Task: estimate the r2SCAN+rVV10//rev-vdW-DF2 result for IrI3 adsorbed on Ir(111) (remark: the same calculation in rev-vdW-DF2 missed its lab check on binding energies).
Answer: harmonic free energy of adsorption at 10 Pa (200 °C) -5.13 eV, harmonic free energy of adsorption at 10 Pa (300 °C) -4.83 eV and harmonic free energy of adsorption at 10 Pa (400 °C) -4.53 eV

Task: estimate the r2SCAN-D4//ωB97X-D3(BJ) result for the gas-phase dissociative ionization e⁻ + SnMe3(iPr) → SnMe3 + iPr⁺ + 2 e⁻ (remark: not checked against measurements).
Answer: thermochemical threshold energy at 0 K 9.73 eV

Q: What does PBEsol on r2SCAN geometries give for substitutional Pd on the Ni site in NiAl (space group Pm-3m, cubic) (rich limits set by the pure elements or spontaneous vacancies, ignoring other compounds) (remark: not checked against measurements)?
A: The solution energy (Ni-rich, Pd from bulk Pd) is -0.22 eV and the solution energy (Al-rich, Pd from bulk Pd) is -1.34 eV.

Q: What does optB88-vdW//rev-vdW-DF2 give for AlH(CH3)* on Al-terminated θ-CuAl2(001) (remark: the same calculation in rev-vdW-DF2 missed its lab check)?
A: The formation energy (against Al(s) and CH4(g)) is -0.22 eV.

Task: estimate the transition-state theory on ωB97M-V result for the gas-phase reaction MoO(OiPr)4 → Mo(O)H(OiPr)3 + Me2CO (remark: not checked against measurements).
Answer: log10 of the high-pressure rate constant in s⁻¹ (200 °C) -4.8, log10 of the high-pressure rate constant in s⁻¹ (300 °C) -1.6 and log10 of the high-pressure rate constant in s⁻¹ (400 °C) 0.7

Q: What does HSE06-D3(BJ)//r2SCAN+rVV10 give for the etch step *TiBr + HBr(g) → *TiBr-Br + H (on 1 O) (HBr splitting its H-Br bond; once the site has reacted with 1 HBr) on pristine rutile TiO2(110) (1.15 nm² cell) (remark: not checked against measurements; a barrierless path may exist; a higher saddle may lie on the way; a lower path may exist; sensitive to the slab's thickness; the saddle covers only a later part of the step)?
A: The activation barrier (from the adsorbed state) is 0.21 eV, the transition-state energy (relative to the separated reactants) is -0.19 eV and the overall barrier (largest rise from any state to a later one) is 0.21 eV.

Q: What does HSE06 on r2SCAN geometries give for an H atom (of a hydroxyl; nearest O at 0.978 and 1.80 Å; its O has Ga at 1.85 Å (which has 4 O), Ga at 2.10 Å (5 O)) at interstitial H (charge -1; as a hydroxyl; nearest metals Ga at 2.4 Å, Ga at 2.6 Å, Ga at 2.7 Å, Ga at 2.8 Å and Ga at 2.9 Å) in amorphous Ga2O3 (remark: such values missed their lab check, which had only other elements; a learned potential made the glass; metals trap two of the electrons, and in HSE06 such forms are almost never as stable as charge +1; includes a lasting rearrangement of the glass)?
A: The quadrupole coupling C_Q of ²H is 0.247 MHz and the field-gradient asymmetry η is 0.05.

Task: estimate the B3LYP-D4/C-PCM result for the first transition state in the aqueous cleavage of the Si-H bond of Si(OSiH3)3-H (a cluster model of silicon's native oxide) by two HF (3 further explicit waters, etchant at 1 mol/L, its parts already together, associative path; at this point: Si-F forms and 2 H transfers).
Answer: Si-H distance (bond to the leaving group) 1.463 Å, magnitude of the imaginary frequency 126 cm-1, Si-F distance (forming bond) 2.146 Å and angle between the forming bond and the bond to the leaving group 78 degrees

Task: estimate the hybrid DFT (HSE06) result for an O vacancy complexed with substitutional N on the O site in A-type La2O3 (in its lowest form at each charge) (remark: not checked against measurements).
Answer: relaxation volume (charge 0) 6.6 Å³

Task: estimate the DFT (r2SCAN) result for HfO2:Y,Sc (antipolar Pbca, Y = 6.25% of cations, Sc = 6.25% of cations, compensating V_O = 3.12% of O sites) (stress-free, one quasi-random Hf28Y2Sc2O62 cell) (remark: not checked against measurements).
Answer: shortest edge of the pseudocubic cell 5.037 Å, middle edge of the pseudocubic cell 5.106 Å and longest edge of the pseudocubic cell 5.233 Å

Q: What does DFT (r2SCAN) give for a freestanding nanowire (growth direction [110], diameter 0.66 nm) of NbP (space group I41md, tetragonal) (10 atoms per repeat, as Nb5P5, 300 K, current along the wire) (remark: not checked against measurements; partly reconstructed from the ideal cut)?
A: The ballistic conductance (Fermi level shifted by -0.2 eV) is 3.98 G₀, the ballistic conductance (Fermi level shifted by -0.1 eV) is 3.97 G₀, the ballistic conductance (Fermi level shifted by +0.1 eV) is 3.28 G₀ and the ballistic conductance (Fermi level shifted by +0.2 eV) is 1.97 G₀.

Q: What does CCSD(T) with measured sublimation enthalpies and rev-vdW-DF2's formation energy of the solid give for the reaction Ni(CH2CHCH2)Cp(g) + 3 AlH3(N(CH3)3)(g) → NiAl3(s) + 3/2 CpH(g) + 3 N(CH3)3(g) + 4 H2(g) + 1/2 CH4(g)?
A: The reaction enthalpy at 298 K is -1.69 eV.

Task: estimate the r2SCAN+rVV10 result for the reaction Si-O + HCl → Si-Cl + H-O of one molecule with one Si-O bond in porous methylated silica glass (SiCOH) containing two CH3 groups per three Si (modeled by Si27C18O45H54) (at one 1.63 Å bond picked for a low transition state, with the attacked Si bonded to 3 O and 1 C, and the leaving O to 2 Si at an angle of 144° to the bond, at the transition state) (remark: the glass is a bond-switching model).
Answer: Bader charge of the attacked Si 3.05 e, Bader charge of the leaving O -1.52 e, Bader charge of the molecule's Cl -0.74 e and Bader charge of the transferred H 0.66 e

Q: What does r2SCAN-D4//ωB97X-D3(BJ) give for the gas-phase dissociative electron attachment e⁻ + AlCl3(SMe2) → AlCl2(SMe2) + Cl⁻ (remark: not checked against measurements)?
A: The thermochemical threshold energy at 0 K is 1.58 eV.

Task: estimate the DFT (r2SCAN) result for an O atom (bonded to 1 In, 2 Ga and 1 Zn; 3.12 Å from the defect) at an O vacancy (charge +2; the missing O was bonded to 3 In; nearest metals In at 2.3 Å, In at 2.6 Å, In at 2.7 Å, Ga at 2.8 Å and Ga at 3.1 Å) in melt-quenched amorphous InGaZnO4 (quench rate 3 K/ps) (remark: not checked against measurements; a learned potential made the glass; without the cell's charged background, about 0.2 eV higher per unit of positive charge; with the core hole its sign may differ).
Answer: initial-state O 1s binding-energy shift (relative to its element's mean in the defect-free film) 0.35 eV and initial-state O 1s binding-energy shift (relative to the same atom without the defect) 0.36 eV

Task: estimate the ωB97M-V//ωB97X-D3(BJ) result for the gas-phase dissociation Si(vinyl)Cl2⁺ → SiCl2⁺ + C2H3 (remark: not checked against measurements).
Answer: dissociation energy at 0 K 4.88 eV

Task: estimate the r2SCAN+rVV10 result for a parallel bilayer of InSe sliding from AbbA BccB to AbbA CaaC stacking (at -4% biaxial strain, sites lettered from the bottom, anions in capitals) (remark: not checked against measurements).
Answer: peak interlayer shear stress 255 MPa, 2D elastic constant C11 of one layer 75.8 N/m and 2D elastic constant C12 of one layer 27.0 N/m

Q: What does DFT (r2SCAN) give for substitutional C on the Si site complexed with substitutional B on the Si site in β-Si3N4 (charge 0, C1 symmetry, atom: the defect's C, with 3 N as neighbours)?
A: The single-atom (Einstein) wavenumber (stiffest axis, with all other atoms held) is 1132 cm-1, the single-atom (Einstein) wavenumber (middle axis, with all other atoms held) is 961 cm-1 and the single-atom (Einstein) wavenumber (softest axis, with all other atoms held) is 629 cm-1.

Q: What does r2SCAN+rVV10 give for F_1 on Mo(110)?
A: The distance to the nearest Mo atom (at its lowest site) is 2.13 Å, the height above the clean surface's outermost atom (at its lowest site) is 1.48 Å, the Bader charge (at its lowest site) is -0.75 e and the magnitude of its Hirshfeld spin moment (at its lowest site) is 0.00 μB.

Q: What does rev-vdW-DF2 give for CHOH* → COH* + H* on the N-terminated ε-TaN(10-11) surface (remark: this method missed its lab check)?
A: The activation barrier from the adsorbed reactant is 0.71 eV.

Task: estimate the RPBE on r2SCAN+rVV10 geometries result for a parallel-plate capacitor of wurtzite-type Al0.67Sc0.33N(0001) with both Al(001) plates grounded (8 cation planes thick, ordered alloy with zigzag chains of the rarer cation, fcc Al strained to fit the film, abrupt single-domain model) (remark: the same calculation in r2SCAN+rVV10 missed its lab check; an electrode reconstructed; includes any change in the interface's bonding).
Answer: change in the electron barrier on polarization switching (pointing away from the electrode minus toward it) -0.58 eV

Q: What does RPBE give for a single Rh adatom at an Zn-substituted B-type step of Rh(111), with every second edge atom replaced by Zn (remark: the same calculation in r2SCAN+rVV10 missed its lab check on barriers; the adatom is metastable, as it's lower once it enters or rearranges the surface; the added element's arrangement is assumed)?
A: The hopping barrier on the upper terrace is 0.179 eV, the hopping barrier along the step's foot is 0.538 eV, the barrier for descending the step by a hop, from its upper edge is 0.815 eV, the Ehrlich-Schwoebel barrier by a hop (descent saddle less terrace saddle) is 0.616 eV, the barrier for descending the step by exchange, from its upper edge is 0.286 eV and the Ehrlich-Schwoebel barrier by exchange (descent saddle less terrace saddle) is 0.088 eV.

Q: What does transition-state theory on rev-vdW-DF2//r2SCAN+rVV10 give for the etch step (*O)3SiCl + HCl(g) → (*O)2SiCl2 + *OH (HCl breaking the Si-O back bond) on α-cristobalite SiO2(101) at a single-silanol coverage of 4.9 groups/nm² (1.63 nm² cell) (remark: r2SCAN+rVV10 missed its lab check on barriers)?
A: The log10 of the rate of crossing the barrier in s⁻¹ (from the gas at 1 Torr, per free site, 25 °C) is -21.6, the log10 of the rate of crossing the barrier in s⁻¹ (from the gas at 1 Torr, per free site, 250 °C) is -11.5, the log10 of the rate of crossing the barrier in s⁻¹ (from the gas at 1 Torr, per free site, 600 °C) is -6.0, the log10 of the rate constant of crossing the barrier in s⁻¹ (from the adsorbed state, 25 °C) is -16.6, the log10 of the rate constant of crossing the barrier in s⁻¹ (from the adsorbed state, 250 °C) is -4.4 and the log10 of the rate constant of crossing the barrier in s⁻¹ (from the adsorbed state, 600 °C) is 2.1.

Task: estimate the optB88-vdW//rev-vdW-DF2 result for the reaction Co(iPr-amd)* → Co* + iPr-amd* on Si-terminated CoSi2(111) (iPr-amd: N,N'-diisopropylacetamidinate) (remark: this method puts whole depositions too far uphill).
Answer: reaction energy (each species adsorbed separately) 0.44 eV